Simulation summary

Formula	Space group	Case	Theory	Average electron effective mass [m₀]
Zn2BeO3	Imm2	-	HSE06 with spin-orbit coupling where it matters, over all directions	0.34
ordered InSe0.75S0.25	R3m	carriers: electrons	HSE06 with spin-orbit coupling where it matters, over all directions	0.15
ordered CdSe0.25S0.75	R3m	-	r2SCAN	0.15
corundum-type In2S3	-	-	HSE06 with spin-orbit coupling where it matters, over all directions	0.11
Sr3P2O2S6	P-3	-	r2SCAN, without spin-orbit coupling, over all directions	1.69
KNbOI4	C2	-	r2SCAN	1.66